Computed values

PBEsol0 gives Sr4SnS5 (space group R-3m, no. 166) an elastic constant C33 of 91.96 GPa, an elastic constant C44 of 45.65 GPa, a Poisson's ratio (Hill average) of 0.246, a longitudinal speed of sound in a polycrystal of 5.096 km/s, a transverse speed of sound in a polycrystal of 2.959 km/s and an elastic Debye temperature of 329.0 K.

GGA-PBEsol predicts that CaNiSn3 (space group I4mm, no. 107) has an elastic constant C33 of 96.98 GPa, an elastic constant C44 of 10.66 GPa, a Drude plasma energy (mean over directions) of 4.223 eV, a Drude plasma energy (in the basal plane) of 4.405 eV, a Drude plasma energy (along c) of 3.833 eV and a resistivity times mean free path, ρλ (mean over directions) of 19.95 10⁻¹⁶ Ω m².

GGA-PBEsol gives PdAlO2 (space group R-3m, no. 166) an elastic constant C33 of 651.5 GPa, an elastic constant C44 of 53.40 GPa, a Drude plasma energy (mean over directions) of 3.990 eV, a Drude plasma energy (in the basal plane) of 4.826 eV, a Drude plasma energy (along c) of 1.085 eV and a resistivity times mean free path, ρλ (mean over directions) of 22.89 10⁻¹⁶ Ω m².

HSE gives Ti3Fe2Zn (space group P4/mmm, no. 123) an elastic constant C33 of 262.4 GPa, an elastic constant C44 of 124.3 GPa, a Poisson's ratio (Hill average) of 0.230, a longitudinal speed of sound in a polycrystal of 7.074 km/s, a transverse speed of sound in a polycrystal of 4.188 km/s and an elastic Debye temperature of 580.6 K.

GGA-PBEsol gives Ba3STe2 (space group P-3m1, no. 164) an elastic constant C33 of 53.49 GPa, an elastic constant C44 of 29.30 GPa, a Poisson's ratio (Hill average) of 0.267, a longitudinal speed of sound in a polycrystal of 3.519 km/s, a transverse speed of sound in a polycrystal of 1.984 km/s and an elastic Debye temperature of 195.0 K.

GGA-PBEsol gives MgAu2Ga (space group P4/mmm, no. 123) an elastic constant C33 of 120.6 GPa, an elastic constant C44 of 27.84 GPa, a Poisson's ratio (Hill average) of 0.429, a longitudinal speed of sound in a polycrystal of 3.231 km/s, a transverse speed of sound in a polycrystal of 1.138 km/s and an elastic Debye temperature of 150.3 K.

GGA-PBEsol gives ordered Ru2ZnSn0.5Ge0.5 (space group P4/mmm, no. 123) an elastic constant C33 of 303.4 GPa, an elastic constant C44 of 122.9 GPa, a Poisson's ratio (Hill average) of 0.311, a longitudinal speed of sound in a polycrystal of 5.647 km/s, a transverse speed of sound in a polycrystal of 2.956 km/s and an elastic Debye temperature of 408.8 K.

WC predicts that KLiS (space group P-6m2, no. 187) has an elastic constant C33 of 49.01 GPa, an elastic constant C44 of 14.47 GPa, a Poisson's ratio (Hill average) of 0.228, a longitudinal speed of sound in a polycrystal of 5.316 km/s, a transverse speed of sound in a polycrystal of 3.157 km/s and an elastic Debye temperature of 367.4 K.

HSEsol predicts that TaNbCu3Al3 (space group P4mm, no. 99) has an elastic constant C33 of 212.4 GPa, an elastic constant C44 of 76.52 GPa, a Poisson's ratio (Hill average) of 0.294, a longitudinal speed of sound in a polycrystal of 5.600 km/s, a transverse speed of sound in a polycrystal of 3.026 km/s and an elastic Debye temperature of 412.9 K.

GGA-PBEsol gives Ti2VC2Si (space group P-6m2) an elastic constant C33 of 370.5 GPa, an elastic constant C44 of 182.4 GPa, a Poisson's ratio (Hill average) of 0.228, a longitudinal speed of sound in a polycrystal of 9.021 km/s, a transverse speed of sound in a polycrystal of 5.352 km/s and an elastic Debye temperature of 788.9 K.

GGA-PBEsol predicts that CaFeMnP2 (space group I-4m2) has an elastic constant C33 of 115.7 GPa, an elastic constant C44 of 90.41 GPa, a Poisson's ratio (Hill average) of 0.176, a longitudinal speed of sound in a polycrystal of 6.595 km/s, a transverse speed of sound in a polycrystal of 4.135 km/s and an elastic Debye temperature of 560.9 K.

GGA-PBEsol predicts that HfV2C2 (space group R-3m, no. 166) has an elastic constant C33 of 425.3 GPa, an elastic constant C44 of 82.24 GPa, a Poisson's ratio (Hill average) of 0.277, a longitudinal speed of sound in a polycrystal of 6.548 km/s, a transverse speed of sound in a polycrystal of 3.635 km/s and an elastic Debye temperature of 536.2 K.

GGA-PBEsol predicts that Y3PSe2 (space group P-3m1, no. 164) has an elastic constant C33 of 125.9 GPa, an elastic constant C44 of 73.86 GPa, a Drude plasma energy (mean over directions) of 5.372 eV, a Drude plasma energy (in the basal plane) of 5.373 eV, a Drude plasma energy (along c) of 5.371 eV and a resistivity times mean free path, ρλ (mean over directions) of 14.05 10⁻¹⁶ Ω m².

GGA-PBEsol predicts that CaMgGe (space group P63/mmc, no. 194) has an elastic constant C33 of 45.53 GPa, an elastic constant C44 of 44.24 GPa, a Drude plasma energy (mean over directions) of 2.589 eV, a Drude plasma energy (in the basal plane) of 2.629 eV, a Drude plasma energy (along c) of 2.505 eV and a resistivity times mean free path, ρλ (mean over directions) of 48.48 10⁻¹⁶ Ω m².

GGA-PBEsol gives LuZr3In2 (space group P-3m1, no. 164) an elastic constant C33 of 170.9 GPa, an elastic constant C44 of 43.24 GPa, a Poisson's ratio (Hill average) of 0.290, a longitudinal speed of sound in a polycrystal of 4.302 km/s, a transverse speed of sound in a polycrystal of 2.338 km/s and an elastic Debye temperature of 275.6 K.

r²SCAN predicts that HgInPSe (space group R3m) has an elastic constant C33 of 112.8 GPa, an elastic constant C44 of 20.06 GPa, a Poisson's ratio (Hill average) of 0.323, a longitudinal speed of sound in a polycrystal of 3.732 km/s, a transverse speed of sound in a polycrystal of 1.908 km/s and an elastic Debye temperature of 211.0 K.

GGA-PBEsol predicts that Ca2La4Sn2ON (space group I4/mmm, no. 139) has an elastic constant C33 of 112.7 GPa, an elastic constant C44 of 48.86 GPa, a Poisson's ratio (Hill average) of 0.248, a longitudinal speed of sound in a polycrystal of 4.573 km/s, a transverse speed of sound in a polycrystal of 2.647 km/s and an elastic Debye temperature of 301.7 K.

HSE gives BaAuIn3 (space group I4mm) an elastic constant C33 of 79.86 GPa, an elastic constant C44 of 27.72 GPa, a Poisson's ratio (Hill average) of 0.287, a longitudinal speed of sound in a polycrystal of 3.199 km/s, a transverse speed of sound in a polycrystal of 1.749 km/s and an elastic Debye temperature of 191.3 K.

GGA-PBEsol predicts that Zr2V3Ir (space group R-3m, no. 166) has an elastic constant C33 of 302.4 GPa, an elastic constant C44 of 77.85 GPa, a Poisson's ratio (Hill average) of 0.338, a longitudinal speed of sound in a polycrystal of 5.594 km/s, a transverse speed of sound in a polycrystal of 2.768 km/s and an elastic Debye temperature of 366.4 K.

GGA-PBEsol gives WV3C4 (space group P-6m2, no. 187) an elastic constant C33 of 794.4 GPa, an elastic constant C44 of 143.7 GPa, a Poisson's ratio (Hill average) of 0.274, a longitudinal speed of sound in a polycrystal of 8.018 km/s, a transverse speed of sound in a polycrystal of 4.473 km/s and an elastic Debye temperature of 703.7 K.

GGA-PBEsol gives ZrPd6In (space group P4/mmm) an elastic constant C33 of 243.3 GPa, an elastic constant C44 of 96.70 GPa, a Poisson's ratio (Hill average) of 0.323, a longitudinal speed of sound in a polycrystal of 4.991 km/s, a transverse speed of sound in a polycrystal of 2.552 km/s and an elastic Debye temperature of 340.3 K.

In the lab, GaAs (F-43m) shows a Poisson's ratio of 0.24, a Knoop hardness of 750 kgf/mm² (50 g load), a longitudinal speed of sound of 5.24 km/s and a transverse speed of sound of 3.35 km/s (300 K). GGA-PBEsol gives wurtzite GaAs (space group P63mc) an elastic constant C33 of 154.7 GPa, an elastic constant C44 of 34.70 GPa, a Poisson's ratio (Hill average) of 0.245, a Vickers hardness (empirical estimate) of 6.460 GPa, a longitudinal speed of sound in a polycrystal of 4.888 km/s and a transverse speed of sound in a polycrystal of 2.842 km/s.

r²SCAN gives Ag2CdSiTe4 (space group I-42m) an elastic constant C33 of 56.40 GPa, an elastic constant C44 of 19.72 GPa, a Poisson's ratio (Hill average) of 0.352, a longitudinal speed of sound in a polycrystal of 3.361 km/s, a transverse speed of sound in a polycrystal of 1.607 km/s and an elastic Debye temperature of 170.2 K.

GGA-PBEsol gives ordered K0.5Na0.5LiSe (space group P4mm, no. 99) an elastic constant C33 of 35.31 GPa, an elastic constant C44 of 13.23 GPa, a Poisson's ratio (Hill average) of 0.267, a longitudinal speed of sound in a polycrystal of 4.040 km/s, a transverse speed of sound in a polycrystal of 2.277 km/s and an elastic Debye temperature of 269.5 K.

GGA-PBEsol predicts that Ca4GaP (space group P4/mmm, no. 123) has an elastic constant C33 of 79.73 GPa, an elastic constant C44 of 15.31 GPa, a Drude plasma energy (mean over directions) of 1.584 eV, a Drude plasma energy (in the basal plane) of 1.632 eV, a Drude plasma energy (along c) of 1.483 eV and a resistivity times mean free path, ρλ (mean over directions) of 45.07 10⁻¹⁶ Ω m².

GGA-PBEsol gives Cu2TiP2 (space group P-3m1, no. 164) an elastic constant C33 of 223.8 GPa, an elastic constant C44 of 70.28 GPa, a Poisson's ratio (Hill average) of 0.299, a longitudinal speed of sound in a polycrystal of 6.459 km/s, a transverse speed of sound in a polycrystal of 3.457 km/s and an elastic Debye temperature of 477.6 K.

B3LYP predicts that BaInO6I (space group P312, no. 149) has an elastic constant C33 of 92.49 GPa, an elastic constant C44 of 30.32 GPa, a Poisson's ratio (Hill average) of 0.307, a longitudinal speed of sound in a polycrystal of 4.913 km/s, a transverse speed of sound in a polycrystal of 2.591 km/s and an elastic Debye temperature of 338.0 K.

GGA-PBEsol predicts that WPt3Zn2 (space group P4/mmm, no. 123) has an elastic constant C33 of 304.6 GPa, an elastic constant C44 of 96.59 GPa, a Poisson's ratio (Hill average) of 0.312, a longitudinal speed of sound in a polycrystal of 4.549 km/s, a transverse speed of sound in a polycrystal of 2.379 km/s and an elastic Debye temperature of 325.8 K.

GGA-PBEsol gives KSbF6 (space group R-3, no. 148) an elastic constant C33 of 24.41 GPa, an elastic constant C44 of 6.45 GPa, a Poisson's ratio (Hill average) of 0.296, a longitudinal speed of sound in a polycrystal of 2.455 km/s, a transverse speed of sound in a polycrystal of 1.322 km/s and an elastic Debye temperature of 175.6 K.

r²SCAN predicts that CuHf2Sb3 (space group P-4m2, no. 115) has an elastic constant C33 of 176.1 GPa, an elastic constant C44 of 41.98 GPa, a Poisson's ratio (Hill average) of 0.289, a longitudinal speed of sound in a polycrystal of 4.073 km/s, a transverse speed of sound in a polycrystal of 2.218 km/s and an elastic Debye temperature of 264.2 K.

HSE06+D3(BJ) gives Hf2TiSe6 (space group R-3, no. 148) an elastic constant C33 of 61.39 GPa, an elastic constant C44 of 20.44 GPa and a Poisson's ratio (Hill average) of 0.199.

GGA-PBEsol predicts that TaW2VP4 (space group P-6m2, no. 187) has an elastic constant C33 of 464.2 GPa, an elastic constant C44 of 209.2 GPa, a Poisson's ratio (Hill average) of 0.238, a longitudinal speed of sound in a polycrystal of 6.311 km/s, a transverse speed of sound in a polycrystal of 3.699 km/s and an elastic Debye temperature of 504.1 K.